DFT results

GaSb (110) surface, film 13.0 angstroms in thickness
functional: PBEsol
E_vac − E_CBM: 4.1 eV
expt.: electron affinity = 4.06 eV (single crystal, (110) face, photoelectric threshold minus gap)

ordered Zr0.25Ti0.75Si (Pm, #6), neutral Zr-on-Ti antisite defect (ZrTi) (site 2 of 3), periodic cell with 32 atoms
functional: PBEsol
electronic density of states near the Fermi level (within about 0.4 eV): 0.377 states/eV per atom

Ga6TeS5, freestanding sheet
functional: PBE
remark: doubtful
E_vac − E_VBM: 6.2 eV

Zr2TiSnN4Cl4 (Fmm2, #42), freestanding sheet, 1L nanosheet
functional: r2SCAN+D3(BJ)
E_form: -1.5 eV/atom